Computed values

[HSE06 with spin–orbit coupling] PbV2O6 (lead vanadium oxide) (space group No. 12), holes: thermopower S with 1e+18 carriers/cm³ at 900 K = 800 μV K⁻¹, thermopower S with 1e+19 carriers/cm³ at 900 K = 602 μV K⁻¹, thermopower S with 1e+20 carriers/cm³ at 900 K = 403 μV K⁻¹, thermopower S with 1e+21 carriers/cm³ at 900 K = 204 μV K⁻¹
[r2SCAN with spin–orbit coupling] BaBiVO5 (space group P-1), holes: thermopower S with 1e+18 carriers/cm³ at 900 K = 748 μV K⁻¹, thermopower S with 1e+19 carriers/cm³ at 900 K = 550 μV K⁻¹, thermopower S with 1e+20 carriers/cm³ at 900 K = 352 μV K⁻¹, thermopower S with 1e+21 carriers/cm³ at 900 K = 153 μV K⁻¹
[r2SCAN with spin–orbit coupling] Mg5CdS6 (magnesium cadmium sulfide) (space group No. 12), electrons: thermopower S with 1e+18 carriers/cm³ at 900 K = -608 μV K⁻¹, thermopower S with 1e+19 carriers/cm³ at 900 K = -410 μV K⁻¹, thermopower S with 1e+20 carriers/cm³ at 900 K = -219 μV K⁻¹, thermopower S with 1e+21 carriers/cm³ at 900 K = -68 μV K⁻¹
[r2SCAN with spin–orbit coupling] Hg2TeO3 (space group Pma2), holes: thermopower S with 1e+18 carriers/cm³ at 900 K = 648 μV K⁻¹, thermopower S with 1e+19 carriers/cm³ at 900 K = 451 μV K⁻¹, thermopower S with 1e+20 carriers/cm³ at 900 K = 257 μV K⁻¹, thermopower S with 1e+21 carriers/cm³ at 900 K = 97 μV K⁻¹
[r2SCAN with spin–orbit coupling] Sc2SiS (space group No. 166), electrons (remark: The undoped crystal's own electrons and holes change the coefficient by 10 μV/K or more up to 10²¹ per cm³ at 300 K, up to 10²¹ at 600 K and up to 10²¹ at 900 K, and the second set's often at heavier doping and lower temperature too. Those values hang on the overlap, and on giving electrons and holes the same relaxation time. r2SCAN can close a real gap. HSE06 gives these bands no gap): thermopower S with 1e+18 carriers/cm³ at 900 K = -16 μV K⁻¹, thermopower S with 1e+19 carriers/cm³ at 900 K = -16 μV K⁻¹, thermopower S with 1e+20 carriers/cm³ at 900 K = -17 μV K⁻¹, thermopower S with 1e+21 carriers/cm³ at 900 K = -20 μV K⁻¹
[r2SCAN with spin–orbit coupling] GaAl3N4 (space group P-43m), electrons: thermopower S with 1e+18 carriers/cm³ at 900 K = -633 μV K⁻¹, thermopower S with 1e+19 carriers/cm³ at 900 K = -435 μV K⁻¹, thermopower S with 1e+20 carriers/cm³ at 900 K = -242 μV K⁻¹, thermopower S with 1e+21 carriers/cm³ at 900 K = -84 μV K⁻¹
[r2SCAN with spin–orbit coupling] MgAl2GeN4 (space group No. 121), electrons: thermopower S with 1e+18 carriers/cm³ at 900 K = -595 μV K⁻¹, thermopower S with 1e+19 carriers/cm³ at 900 K = -400 μV K⁻¹, thermopower S with 1e+20 carriers/cm³ at 900 K = -226 μV K⁻¹, thermopower S with 1e+21 carriers/cm³ at 900 K = -88 μV K⁻¹
[r2SCAN with spin–orbit coupling] CaGe3S4 (space group Cmcm), electrons (remark: The undoped crystal's own electrons and holes change the coefficient by 10 μV/K or more up to 10¹⁸ per cm³ at 900 K, and the second set's often at heavier doping and lower temperature too. Those values hang on the gap, and on giving electrons and holes the same relaxation time. r2SCAN usually makes a gap too narrow. HSE06 gives these bands a gap of 1.10 eV): thermopower S with 1e+18 carriers/cm³ at 900 K = -510 μV K⁻¹, thermopower S with 1e+19 carriers/cm³ at 900 K = -452 μV K⁻¹, thermopower S with 1e+20 carriers/cm³ at 900 K = -273 μV K⁻¹, thermopower S with 1e+21 carriers/cm³ at 900 K = -133 μV K⁻¹
[r2SCAN with spin–orbit coupling] Ba3ScTe5 (barium scandium telluride) (space group No. 193), holes (remark: The undoped crystal's own electrons and holes change the coefficient by 10 μV/K or more up to 10²⁰ per cm³ at 300 K, up to 10²¹ at 600 K and up to 10²¹ at 900 K, and the second set's often at heavier doping and lower temperature too. Those values, of which some even have their sign reversed, hang on the overlap, and on giving electrons and holes the same relaxation time. r2SCAN can close a real gap. HSE06 gives these bands no gap): thermopower S with 1e+18 carriers/cm³ at 900 K = 3 μV K⁻¹, thermopower S with 1e+19 carriers/cm³ at 900 K = 3 μV K⁻¹, thermopower S with 1e+20 carriers/cm³ at 900 K = 2 μV K⁻¹, thermopower S with 1e+21 carriers/cm³ at 900 K = -2 μV K⁻¹
[HSE06 with spin–orbit coupling] Ta2PtSe7 (space group C2/m), holes: thermopower S with 1e+18 carriers/cm³ at 900 K = -18 μV K⁻¹, thermopower S with 1e+19 carriers/cm³ at 900 K = -17 μV K⁻¹, thermopower S with 1e+20 carriers/cm³ at 900 K = -11 μV K⁻¹, thermopower S with 1e+21 carriers/cm³ at 900 K = 53 μV K⁻¹
[HSE06 with spin–orbit coupling] Ca5As3F (space group I4/mcm), holes: thermopower S with 1e+18 carriers/cm³ at 900 K = 605 μV K⁻¹, thermopower S with 1e+19 carriers/cm³ at 900 K = 409 μV K⁻¹, thermopower S with 1e+20 carriers/cm³ at 900 K = 229 μV K⁻¹, thermopower S with 1e+21 carriers/cm³ at 900 K = 86 μV K⁻¹
[HSE06 with spin–orbit coupling] LaP2 (space group Cc), electrons: thermopower S with 1e+18 carriers/cm³ at 900 K = -568 μV K⁻¹, thermopower S with 1e+19 carriers/cm³ at 900 K = -386 μV K⁻¹, thermopower S with 1e+20 carriers/cm³ at 900 K = -203 μV K⁻¹, thermopower S with 1e+21 carriers/cm³ at 900 K = -75 μV K⁻¹
[r2SCAN with spin–orbit coupling] Ag2CdSiSe4 (space group No. 121), electrons (remark: The undoped crystal's own electrons and holes change the coefficient by 10 μV/K or more up to 10¹⁸ per cm³ at 900 K, and the second set's often at heavier doping and lower temperature too. Those values hang on the gap, and on giving electrons and holes the same relaxation time. r2SCAN usually makes a gap too narrow. HSE06 gives these bands a gap of 1.40 eV): thermopower S with 1e+18 carriers/cm³ at 900 K = -362 μV K⁻¹, thermopower S with 1e+19 carriers/cm³ at 900 K = -198 μV K⁻¹, thermopower S with 1e+20 carriers/cm³ at 900 K = -73 μV K⁻¹
[HSE06 with spin–orbit coupling] Bi2MgSe4 (space group R-3m), electrons: thermopower S with 1e+18 carriers/cm³ at 900 K = -259 μV K⁻¹, thermopower S with 1e+19 carriers/cm³ at 900 K = -259 μV K⁻¹, thermopower S with 1e+20 carriers/cm³ at 900 K = -112 μV K⁻¹
[r2SCAN with spin–orbit coupling] BaYAgS3 (space group Cmcm), electrons: thermopower S with 1e+18 carriers/cm³ at 900 K = -610 μV K⁻¹, thermopower S with 1e+19 carriers/cm³ at 900 K = -413 μV K⁻¹, thermopower S with 1e+20 carriers/cm³ at 900 K = -222 μV K⁻¹, thermopower S with 1e+21 carriers/cm³ at 900 K = -75 μV K⁻¹
[r2SCAN with spin–orbit coupling] Ba5Au2O8 (barium gold oxide) (space group No. 139), electrons: thermopower S with 1e+18 carriers/cm³ at 900 K = -589 μV K⁻¹, thermopower S with 1e+19 carriers/cm³ at 900 K = -392 μV K⁻¹, thermopower S with 1e+20 carriers/cm³ at 900 K = -204 μV K⁻¹, thermopower S with 1e+21 carriers/cm³ at 900 K = -58 μV K⁻¹
[HSE06 with spin–orbit coupling] intermetallic HfGa2 (space group No. 141), electrons: thermopower S with 1e+18 carriers/cm³ at 900 K = 12 μV K⁻¹, thermopower S with 1e+19 carriers/cm³ at 900 K = 12 μV K⁻¹, thermopower S with 1e+20 carriers/cm³ at 900 K = 12 μV K⁻¹, thermopower S with 1e+21 carriers/cm³ at 900 K = 15 μV K⁻¹
[HSE06 with spin–orbit coupling] Au2AsP2 (space group No. 12), electrons: thermopower S with 1e+18 carriers/cm³ at 900 K = -23 μV K⁻¹, thermopower S with 1e+19 carriers/cm³ at 900 K = -45 μV K⁻¹, thermopower S with 1e+20 carriers/cm³ at 900 K = -92 μV K⁻¹
[HSE06 with spin–orbit coupling] Ti(CO3)2 (space group No. 14), holes: thermopower S with 1e+18 carriers/cm³ at 900 K = 824 μV K⁻¹, thermopower S with 1e+19 carriers/cm³ at 900 K = 626 μV K⁻¹, thermopower S with 1e+20 carriers/cm³ at 900 K = 428 μV K⁻¹, thermopower S with 1e+21 carriers/cm³ at 900 K = 233 μV K⁻¹
[r2SCAN with spin–orbit coupling] Ca2SnO4 (calcium tin oxide) (space group No. 64), holes: thermopower S with 1e+18 carriers/cm³ at 900 K = 896 μV K⁻¹, thermopower S with 1e+19 carriers/cm³ at 900 K = 698 μV K⁻¹, thermopower S with 1e+20 carriers/cm³ at 900 K = 499 μV K⁻¹, thermopower S with 1e+21 carriers/cm³ at 900 K = 302 μV K⁻¹
[r2SCAN with spin–orbit coupling] Sr2CdWO6 (strontium cadmium tungsten oxide) (space group No. 14), electrons: thermopower S with 1e+18 carriers/cm³ at 900 K = -805 μV K⁻¹, thermopower S with 1e+19 carriers/cm³ at 900 K = -607 μV K⁻¹, thermopower S with 1e+20 carriers/cm³ at 900 K = -409 μV K⁻¹, thermopower S with 1e+21 carriers/cm³ at 900 K = -212 μV K⁻¹
[HSE06 with spin–orbit coupling] MgCdTe2 (magnesium cadmium telluride) (space group No. 156), holes: thermopower S with 1e+18 carriers/cm³ at 900 K = 634 μV K⁻¹, thermopower S with 1e+19 carriers/cm³ at 900 K = 437 μV K⁻¹, thermopower S with 1e+20 carriers/cm³ at 900 K = 249 μV K⁻¹, thermopower S with 1e+21 carriers/cm³ at 900 K = 91 μV K⁻¹
[r2SCAN with spin–orbit coupling] CaRh2Ge2 (calcium rhodium germanide) (space group No. 139), electrons (remark: The undoped crystal's own electrons and holes change the coefficient by 10 μV/K or more up to 10²¹ per cm³ at 300 K, up to 10²¹ at 600 K and up to 10²¹ at 900 K, and the second set's often at heavier doping and lower temperature too. Those values, of which some even have their sign reversed, hang on the overlap, and on giving electrons and holes the same relaxation time. HSE06 gives these bands no gap): thermopower S with 1e+18 carriers/cm³ at 900 K = 1 μV K⁻¹, thermopower S with 1e+19 carriers/cm³ at 900 K = 1 μV K⁻¹, thermopower S with 1e+20 carriers/cm³ at 900 K = 2 μV K⁻¹, thermopower S with 1e+21 carriers/cm³ at 900 K = 2 μV K⁻¹
[r2SCAN with spin–orbit coupling] Al2SeS2 (space group I41md), electrons: thermopower S with 1e+18 carriers/cm³ at 900 K = -525 μV K⁻¹, thermopower S with 1e+19 carriers/cm³ at 900 K = -329 μV K⁻¹, thermopower S with 1e+20 carriers/cm³ at 900 K = -155 μV K⁻¹